We ran r²SCAN on a neutral vacancy on the yttrium sublattice in trigonal Al₂Ga₃Y (P3̄m1) (36 atoms/cell) and found that its mean radial shift ⟨Δr⟩ of the defect's first neighbours (negative if inward) is -0.120 Å and its max. displacement of host atoms is 0.256 Å.
We ran HISS on a film, in (100) orientation, of AuKBr₃ (thickness ≈ 11 Å, indices referred to the ordered cell) and found that its electron affinity is 5.2 eV.